DFT results

An O atom (bonded to 2 In and 1 Zn; to 3 In and 1 Zn without the defect; 2.92 Å from the defect) at interstitial H (charge -1; as a hydroxyl; nearest metals In at 2.6 Å, Zn at 2.7 Å, In at 2.7 Å, Ga at 3.0 Å and Ga at 3.1 Å) in low-density non-crystalline InGaZnO4 (mass density 4.75 g/cm³) was studied in HSE06 on r2SCAN geometries (remark: such values missed their lab check; a learned potential made the glass; metals trap two of the electrons, and in HSE06 such forms are almost never as stable as charge +1; the sign means little, as η is near 1), where its ¹⁷O quadrupolar coupling constant C_Q equals 5.01 MHz.